formula; space group; measured; method; remark; result
Na2S(110)/CdTe(110) heterointerface; -; -; r2SCAN+rVV10 with HSE06 band edges; -; "barrier height for holes going from Na2S to CdTe -1.69 eV; barrier height for electrons going from CdTe to Na2S 0.600 eV"
MnGa2; P4/mmm; -; r²SCAN; -; average volume per atom 16.3 Å^3/atom
PtTeSe/MoxW1−xSe2 (x = 0.75) bilayer; -; -; r2SCAN+rVV10 with HSE06 band edges; -; barrier height for electrons going from Mo0.75W0.25Se2 to PtTeSe -0.726 eV
CuInS2(110) covered by AlInP2(100) [zincblende (110)]; -; -; r2SCAN+rVV10; -; "interface separation energy 1.79 J m⁻²; shortest nearest-neighbour distance across the interface 2.24 Å; interface dipole Δ 0.110 eV"
Mo2N(100) covered by CuTe(001); -; -; r2SCAN+rVV10; -; "interface separation energy 1.37 J m⁻²; shortest nearest-neighbour distance across the interface 2.69 Å; contact potential 0.665 eV"
Im-3m W(110) on P42/mnm MoO2(100), fit 2; -; -; r2SCAN+rVV10; -; "interface separation energy 3.22 J m⁻²; shortest nearest-neighbour distance across the interface 2.03 Å; contact potential -1.16 eV"
(Al,La)O_x-inserted amorphous SiO2/HfO2 (inserted cations: 50% Al, 50% La); -; -; r²SCAN; a learned potential made the glass; "change in threshold voltage -0.405 V; thickness added by the inserted layer 2.48 Å; ΔE per cation vs. crystalline oxide -0.115 eV"
Ag(110)/TiCoSb(110), lattice match 3; -; -; r2SCAN+rVV10 with HSE06 band edges; this method failed a lab check: a barrier's change between two metals on one substrate; "Schottky barrier height for electrons 0.769 eV; Schottky barrier height for holes 0.631 eV"
cubic CdSe(110)/CdSnAs2(110) heterointerface; -; -; r2SCAN+rVV10 with HSE06 band edges; -; "barrier height for holes going from CdSe to CdSnAs2 -0.846 eV; barrier height for electrons going from CdSnAs2 to CdSe 0.352 eV"
P4/mmm NbRu(101) on P4/mmm TaRu(101); -; -; r2SCAN+rVV10; -; "interface separation energy 5.42 J m⁻²; shortest nearest-neighbour distance across the interface 2.59 Å; contact potential -0.176 eV"
ZrGeSb; P4/nmm; -; r2SCAN+rVV10; -; "density ρ 7.54 g/cm³; energy relative to competing phases 2 meV per atom; energy of cohesion 4.96 eV/atom; electronic density of states at the Fermi level N(E_F) 0.31 per eV per atom"
amorphous Zr0.9Si0.1O2 on GaN; -; -; r2SCAN with hybrid band edges; a learned potential made the glass; hole injection barrier 1.16 eV
BiTaO4(010)/Rb2S(110) heterointerface, lattice match 2; -; -; r2SCAN+rVV10 with HSE06 band edges; -; "barrier height for holes going from BiTaO4 to Rb2S -2.20 eV; barrier height for electrons going from Rb2S to BiTaO4 -0.945 eV"
AlNbO4(001) covered by Nb(110); -; -; r2SCAN+rVV10; -; "shortest nearest-neighbour distance across the interface 2.12 Å; interface dipole Δ 0.968 eV"
junction between Ge and AlAs, (110) orientation, at the in-plane lattice constant of GaAs; -; the interface of Ge with AlAs: conduction band offset = 0.55 eV (AlAs's edge is the higher, 300 K); HSE06+SOC; this method failed a lab check: barrier for electrons; barrier height for electrons going from Ge to AlAs -0.000706 eV
CaAl4O7(100) covered by CoPt(101); -; -; r2SCAN+rVV10; -; "shortest nearest-neighbour distance across the interface 1.91 Å; interface dipole Δ 1.60 eV"